Simulation summary

Crystal	Symmetry	System	Functional	Remark	Result	measured
In6Ni7Eu	Ibam	-	PBE+U	-	volume per atom 17 A^3/atom	-
alumina (Al2O3)	Pna21	-1% isotropic strain within the (001) plane	r²SCAN	-	electron effective mass m* 0.40 mₑ	-
CuPt-ordered GaAlAs2	-	-	PET-OMat-S (machine-learned potential)	-	volume per atom 24 A^3/atom	-
TaTi	Cmmm	-	PBEsol	-	ρ 11.14 g/cm3; mean NN distance 2.807 Å; cell parameter a 3.230 Å; b-axis length 4.592 Å; unit-cell edge length c 4.597 Å; shortest Ti–X distance (X any atom) 2.807 Å	-
magnesium titanate (MgTiO3)	R-3	in the MgSnO3 lattice	revPBE	-	theoretical minimum vertical band gap 3.344 eV	unstrained MgTiO3 (R-3): band gap = 3.7 eV (298 K)
ZnCNi3	Pm-3m	+2% isotropic strain within the (001) plane	PBE	doubtful	average in-plane stress (tensile positive) 6.901 GPa	-
AlGa4InAs6	P3m1	-	MACE-MPA-0 (machine-learned potential)	-	E_form -0.3 eV/atom	-
NaAsF6	Fm-3m	-	PBEsol	doubtful	mean NN distance 1.823 Å; cell parameter a 8.090 Å	-